DFT results

crystal & system & method & remark & result \\
\hline
tetragonal P42/nmc Hf0.5Zr0.5O2 with Cr substituting 18.8% of the cation sites and charge-compensating vacancies on 4.69% of the O sites & unstressed, disorder represented by a single Hf13Zr13Cr6O61 quasirandom cell & r2SCAN+rVV10 & the tetragonal cell is distorted, and is tetragonal only on average & mean qB(Cr) 1.86 e; mean qB(Hf) 2.72 e; mean qB(Zr) 2.68 e; mean qB(O) -1.33 e \\
polar orthorhombic (Pca21) ZrO2 with Cr on 18.8% of the cation sites and compensating vacancies on 4.69% of the O sites & unstressed, disorder represented by a single Zr26Cr6O61 quasirandom cell & r2SCAN+rVV10 & the polar phase is strongly distorted & mean qB(Cr) 1.87 e; mean qB(Zr) 2.68 e; mean qB(O) -1.32 e \\
antipolar Pbca-ZrO2 with 12.5% of the host cations replaced by chromium and 3.12% of the oxygen sites left vacant to compensate & unstressed, disorder represented by a single Zr28Cr4O62 quasirandom cell & r2SCAN+rVV10 & - & mean qB(Cr) 1.87 e; mean qB(Zr) 2.68 e; mean qB(O) -1.33 e \\